DFT results

According to DFT-HSE06, Cs3AgGe4 (P-4m2, no. 115) has a calculated band gap Eg of 0.92 eV.

According to r²SCAN with independent particles and HSE06's gap, elpasolite Cs2KLuF6 (gap: HSE06, wavelength: 589, thickness: 500) has a high-frequency dielectric constant ε∞ in the independent-particle approximation of 2.14.

According to DFT-r2SCAN, KCO2(NO3) (P1) has an ion-clamped dielectric constant of 1.98, a min ω_opt(Γ) of 43 cm-1 and a highest zone-centre vibrational frequency including the LO shift of 2412 cm-1.

At the DFT-r2SCAN level, Zn6SnO8 (Fm-3m, no. 225) shows a calculated minimum direct band gap of 1.74 eV.

At the DFT-r2SCAN level, Ac3GaO6 (Cmc2_1, no. 36) shows an electron effective mass m* of 0.39 m_0.

At the r²SCAN+rVV10 level, Pb(IO3)F (Pca21) shows a magnetic moment per atom of 0.00 μ_B/atom.

At the the Bethe-Salpeter equation (on r²SCAN's bands) level, Ba3SrNb2O9 (P-3m1, no. 164) shows an energy of the lowest singlet exciton relative to the lowest triplet of 151.8 meV, a S1 exciton binding energy (BSE) of 0.861 eV, a first bright exciton energy above S1 of 161 meV and an energy spacing from the lowest singlet exciton (S1) to the first nondark one of 161 meV.

At the r²SCAN+rVV10 level, Na3TlF6 (R3) shows a volume per atom of 14.0 A^3/atom.

At the Boltzmann equation in PET-MAD, on a structure that the potential relaxed and DFT didn't level, spinel MgSc2Te4 (temperature: 300, grain: 50) shows a direction-averaged lattice thermal conductivity at 300 K from the phonon BTE with a machine-learning interatomic potential of 4.18 W/(m·K), a largest principal value of the lattice thermal conductivity tensor at 300 K (machine learning interatomic potential, phonon BTE) of 4.18 W/(m·K), a min. principal κL (300 K, BTE, MLIP) of 4.18 W/(m·K), a lattice thermal conductivity anisotropy ratio κ_max/κ_min at 300 K (BTE, machine-learned potential) of 1.00, a direction-averaged LTC in the isotopically pure limit at 300 K (MLP-based phonon BTE) of 4.26 W/(m·K) and a MLIP-predicted mean relative line width of the phonon modes at 300 K from the Peierls-Boltzmann equation of 1.2 %.

According to DFT-r2SCAN, BaSr3H4I4 (P4mm, no. 99) has a r2SCAN high-frequency relative permittivity of 4.20.

At the DFT-r2SCAN level, Ca2Ga2Sb (R-3m, no. 166) shows a ρ of 4.39 g/cm^3, a formation energy ΔEcp relative to the most competing phases of 85 meV per atom, an E_coh of 3.23 eV/atom and a N(EF) of 0.35 per eV per atom.

According to DFT-r2SCAN, K9Ca3Rh4Si4 (P4/nmm, no. 129) has a lowest plasma energy Ep over electric-field directions of 2.39 eV, a total solar absorptance of a smooth, flat surface of 41 %, a Q_LSP (−ε′/ε″) at 633 nm of 1.00, a reflectance (633 nm) of 53 %, a daylight transmittance at a film thickness of 10 nm of 73 % and an absolute reflectance anisotropy between polarizations at 633 nm of 33 points.